Calculations on the (10-11) surface of Pr3Co13B2 (P6/mmm) with r2SCAN yield a γ$_{surf}$ of 1.83 J/m^2.